Calculated properties

At the r2SCAN+rVV10 level, Rb2AuI (R-3m, no. 166) shows a m*_DOS (electrons) of 1.2 m_e, an effective density of states at the conduction band edge at room temperature of 3.3e+19 per cm³, an energy separation to the next conduction band of 1.14 eV, a mh of 4.3 m_e, a hole DOS mass mdh of 12 m_e and a hole effective density of states (Nv) at room temperature of 1.1e+21 per cm³.
According to r2SCAN+rVV10, K2InNpBr8 (P2/m, no. 10) has a m*_DOS (electrons) of 0.62 m_e, an effective density of states at the conduction band edge at room temperature of 1.2e+19 per cm³, an energy offset of the next same-spin conduction band of 0.75 eV, a separation between Ec↑ and Ec↓ of 0.11 eV, a mh of 27 m_e and a hole DOS mass mdh of 8.9 m_e.
According to r2SCAN meta-GGA, BaZn(SeO4)2 (R-3, no. 148) has a m*_DOS (electrons) of 0.51 m_e, an effective density of states at the conduction band edge at room temperature of 9.1e+18 per cm³, an energy separation to the next conduction band of 1.31 eV, a mh of 5.1 m_e, a hole DOS mass mdh of 13 m_e and a hole effective density of states (Nv) at room temperature of 1.2e+21 per cm³.
At the r2SCAN+rVV10 level, CsLiPtBr6 (P312, no. 149) shows a m*_DOS (electrons) of 11 m_e, an effective density of states at the conduction band edge at room temperature of 9.3e+20 per cm³, an energy separation to the next conduction band of 0.03 eV, a mh of 8.6 m_e, a hole DOS mass mdh of 10 m_e and a hole effective density of states (Nv) at room temperature of 8.2e+20 per cm³.
According to r2SCAN+U, alpha-Na3UO4 has a m*_DOS (electrons) of 14 m_e, an effective density of states at the conduction band edge at room temperature of 1.3e+21 per cm³, an energy offset of the next same-spin conduction band of 0.19 eV, a hole DOS mass mdh of 38 m_e, a hole effective density of states (Nv) at room temperature of 5.9e+21 per cm³ and a VB1–VB2 splitting in the spin channel of the VBM of 1.27 eV.
According to r2SCAN meta-GGA, BaGaON (Pca21, no. 29) has a m*_DOS (electrons) of 3.2 m_e, an effective density of states at the conduction band edge at room temperature of 1.5e+20 per cm³, an energy separation to the next conduction band of 0.23 eV, a mh of 0.89 m_e, a hole DOS mass mdh of 1.4 m_e and a hole effective density of states (Nv) at room temperature of 4.3e+19 per cm³.
At the r2SCAN meta-GGA level, Li2Cu2NpSe4 (C2/m, no. 12) shows a m*_DOS (electrons) of 9.4 m_e, an effective density of states at the conduction band edge at room temperature of 7.2e+20 per cm³, an energy offset of the next same-spin conduction band of 0.01 eV, a mh of 0.87 m_e, a hole DOS mass mdh of 1.6 m_e and a hole effective density of states (Nv) at room temperature of 5.3e+19 per cm³.
According to r2SCAN+rVV10, LaYH2Cl4 (P-6m2, no. 187) has a m*_DOS (electrons) of 4.4 m_e, an effective density of states at the conduction band edge at room temperature of 2.3e+20 per cm³, an energy separation to the next conduction band of 0.14 eV, a mh of 4.8 m_e, a hole DOS mass mdh of 9.5 m_e and a hole effective density of states (Nv) at room temperature of 7.4e+20 per cm³.
At the r2SCAN+rVV10 level, C16H10CdN4O4S2 (P-1, no. 2) shows a m*_DOS (electrons) of 9.4 m_e, an effective density of states at the conduction band edge at room temperature of 7.2e+20 per cm³, an energy separation to the next conduction band of 0.00 eV, a mh of 6.9 m_e, a hole DOS mass mdh of 5.9 m_e and a hole effective density of states (Nv) at room temperature of 3.6e+20 per cm³.
At the r2SCAN+U+rVV10 level, Pb3VBr8 (R-3m) shows a m*_DOS (electrons) of 1.4 m_e, an effective density of states at the conduction band edge at room temperature of 4.3e+19 per cm³, an energy offset of the next same-spin conduction band of 0.27 eV, a mh of 2.9 m_e, a hole DOS mass mdh of 3.6 m_e and a hole effective density of states (Nv) at room temperature of 1.7e+20 per cm³.
At the r2SCAN+rVV10 level, Cs3LaNp2Se6 (C2/m) shows a m*_DOS (electrons) of 0.71 m_e, an effective density of states at the conduction band edge at room temperature of 1.5e+19 per cm³, an energy offset of the next same-spin conduction band of 0.35 eV, a separation between Ec↑ and Ec↓ of 0.25 eV, a mh of 1.3 m_e and a hole DOS mass mdh of 1.5 m_e.
According to r2SCAN+rVV10, TiBr4 (P21/c) has a m*_DOS (electrons) of 13 m_e, an effective density of states at the conduction band edge at room temperature of 1.2e+21 per cm³, an energy separation to the next conduction band of 0.00 eV, a mh of 5.1 m_e, a hole DOS mass mdh of 7.0 m_e and a hole effective density of states (Nv) at room temperature of 4.6e+20 per cm³.
At the r2SCAN+rVV10 level, PbInCl3 (R-3, no. 148) shows a m*_DOS (electrons) of 2.3 m_e, an effective density of states at the conduction band edge at room temperature of 8.6e+19 per cm³, an energy separation to the next conduction band of 0.30 eV, a mh of 3.6 m_e, a hole DOS mass mdh of 4.4 m_e and a hole effective density of states (Nv) at room temperature of 2.3e+20 per cm³.
At the r2SCAN+rVV10 level, C11H12Cl3NO3 (P-1, no. 2) shows a m*_DOS (electrons) of 5.4 m_e, an effective density of states at the conduction band edge at room temperature of 3.1e+20 per cm³, an energy separation to the next conduction band of 0.05 eV, a mh of 12 m_e, a hole DOS mass mdh of 7.1 m_e and a hole effective density of states (Nv) at room temperature of 4.7e+20 per cm³.
According to r2SCAN+U, wolframite-type MnReO4 has a m*_DOS (electrons) of 4.5 m_e, an effective density of states at the conduction band edge at room temperature of 2.4e+20 per cm³, an energy offset of the next same-spin conduction band of 0.08 eV, a mh of 2.5 m_e, a hole DOS mass mdh of 2.6 m_e and a hole effective density of states (Nv) at room temperature of 1e+20 per cm³.
At the r2SCAN+rVV10 level, C10H6Br2O2S3 (P-1, no. 2) shows a m*_DOS (electrons) of 6.3 m_e, an effective density of states at the conduction band edge at room temperature of 4e+20 per cm³, an energy separation to the next conduction band of 0.02 eV, a mh of 9.6 m_e, a hole DOS mass mdh of 7.1 m_e and a hole effective density of states (Nv) at room temperature of 4.7e+20 per cm³.
According to r2SCAN meta-GGA, NaBi3O4I2 (Amm2, no. 38) has a m*_DOS (electrons) of 0.68 m_e, an effective density of states at the conduction band edge at room temperature of 1.4e+19 per cm³, an energy separation to the next conduction band of 0.33 eV, a mh of 1.1 m_e, a hole DOS mass mdh of 2.7 m_e and a hole effective density of states (Nv) at room temperature of 1.1e+20 per cm³.
At the r2SCAN+U level, Ra2Mn(OH)6 (P21/c, no. 14) shows a m*_DOS (electrons) of 0.37 m_e, an effective density of states at the conduction band edge at room temperature of 5.7e+18 per cm³, an energy offset of the next same-spin conduction band of 1.72 eV, a mh of 20 m_e, a hole DOS mass mdh of 12 m_e and a hole effective density of states (Nv) at room temperature of 1e+21 per cm³.
According to r2SCAN+U+rVV10, Rb2MoCl6 (R-3m, no. 166) has a m*_DOS (electrons) of 4.3 m_e, an effective density of states at the conduction band edge at room temperature of 2.3e+20 per cm³, an energy offset of the next same-spin conduction band of 1.14 eV, a mh of 4.9 m_e, a hole DOS mass mdh of 5.4 m_e and a hole effective density of states (Nv) at room temperature of 3.2e+20 per cm³.
According to r2SCAN+rVV10, CeYH2I4 (P-6m2, no. 187) has a m*_DOS (electrons) of 19 m_e, an effective density of states at the conduction band edge at room temperature of 2.1e+21 per cm³, an energy offset of the next same-spin conduction band of 0.00 eV, a separation between Ec↑ and Ec↓ of 0.67 eV, a mh of 35 m_e and a hole DOS mass mdh of 9.1 m_e.
At the r2SCAN+U level, Li5Fe2(CO3)2(PO4)2 (P1, no. 1) shows a m*_DOS (electrons) of 25 m_e, an effective density of states at the conduction band edge at room temperature of 3.2e+21 per cm³, an energy offset of the next same-spin conduction band of 0.02 eV, a mh of 18 m_e, a hole DOS mass mdh of 11 m_e and a hole effective density of states (Nv) at room temperature of 9.6e+20 per cm³.
At the r2SCAN+rVV10 level, TeOF2 (Pca21, no. 29) shows a m*_DOS (electrons) of 0.91 m_e, an effective density of states at the conduction band edge at room temperature of 2.2e+19 per cm³, an energy separation to the next conduction band of 0.21 eV, a mh of 4.0 m_e, a hole DOS mass mdh of 7.7 m_e and a hole effective density of states (Nv) at room temperature of 5.4e+20 per cm³.
At the r2SCAN meta-GGA level, Bi3NbO7 (P-1) shows a m*_DOS (electrons) of 2.7 m_e, an effective density of states at the conduction band edge at room temperature of 1.1e+20 per cm³, an energy separation to the next conduction band of 0.23 eV, a mh of 1.1 m_e, a hole DOS mass mdh of 1.4 m_e and a hole effective density of states (Nv) at room temperature of 4e+19 per cm³.
At the r2SCAN meta-GGA level, PmGaTeO6 (P-31c) shows a m*_DOS (electrons) of 0.48 m_e, an effective density of states at the conduction band edge at room temperature of 8.4e+18 per cm³, an energy separation to the next conduction band of 0.80 eV, a mh of 6.0 m_e, a hole DOS mass mdh of 15 m_e and a hole effective density of states (Nv) at room temperature of 1.5e+21 per cm³.
According to r2SCAN meta-GGA, Na2Pb(CO3)2 (R-3, no. 148) has a m*_DOS (electrons) of 1.6 m_e, an effective density of states at the conduction band edge at room temperature of 5.1e+19 per cm³, an energy separation to the next conduction band of 1.35 eV, a mh of 5.7 m_e, a hole DOS mass mdh of 14 m_e and a hole effective density of states (Nv) at room temperature of 1.4e+21 per cm³.
According to r2SCAN meta-GGA, Na2Cr2SnS6 (C2/m) has a m*_DOS (electrons) of 3.3 m_e, an effective density of states at the conduction band edge at room temperature of 1.5e+20 per cm³, an energy offset of the next same-spin conduction band of 0.00 eV, a mh of 2.7 m_e, a hole DOS mass mdh of 5.1 m_e and a hole effective density of states (Nv) at room temperature of 2.9e+20 per cm³.
According to r2SCAN meta-GGA, Ge2ON2 (Cmc21, no. 36) has a m*_DOS (electrons) of 0.32 m_e, an effective density of states at the conduction band edge at room temperature of 4.5e+18 per cm³, an energy separation to the next conduction band of 1.37 eV, a mh of 3.7 m_e, a hole DOS mass mdh of 4.4 m_e and a hole effective density of states (Nv) at room temperature of 2.3e+20 per cm³.
At the r2SCAN+rVV10 level, Cs2Cu2PaS4 (C2/m) shows a m*_DOS (electrons) of 2.8 m_e, an effective density of states at the conduction band edge at room temperature of 1.2e+20 per cm³, an energy offset of the next same-spin conduction band of 0.07 eV, a mh of 0.89 m_e, a hole DOS mass mdh of 1.4 m_e and a hole effective density of states (Nv) at room temperature of 4.3e+19 per cm³.
At the r2SCAN+U level, Mn2Sn3O8 (C2/m) shows a m*_DOS (electrons) of 0.31 m_e, an effective density of states at the conduction band edge at room temperature of 4.3e+18 per cm³, an energy offset of the next same-spin conduction band of 1.98 eV, a mh of 2.3 m_e, a hole DOS mass mdh of 3.8 m_e and a hole effective density of states (Nv) at room temperature of 1.9e+20 per cm³.
According to r2SCAN+rVV10, (NH4)2CO3·H2O (Pnma, no. 62) has a m*_DOS (electrons) of 0.63 m_e, an effective density of states at the conduction band edge at room temperature of 1.2e+19 per cm³, an energy separation to the next conduction band of 0.85 eV, a mh of 21 m_e, a hole DOS mass mdh of 21 m_e and a hole effective density of states (Nv) at room temperature of 2.3e+21 per cm³.
At the r2SCAN meta-GGA level, LiZrPdGa (F-43m, no. 216) shows a m*_DOS (electrons) of 3.1 m_e, an effective density of states at the conduction band edge at room temperature of 1.4e+20 per cm³, an energy separation to the next conduction band of 0.95 eV, a mh of 0.72 m_e, a hole DOS mass mdh of 3.9 m_e and a hole effective density of states (Nv) at room temperature of 1.9e+20 per cm³.
According to r2SCAN meta-GGA, Pb5Ge3O11 (P3, no. 143) has a m*_DOS (electrons) of 6.7 m_e, an effective density of states at the conduction band edge at room temperature of 4.4e+20 per cm³, an energy separation to the next conduction band of 0.20 eV, a mh of 18 m_e, a hole DOS mass mdh of 6.6 m_e and a hole effective density of states (Nv) at room temperature of 4.3e+20 per cm³.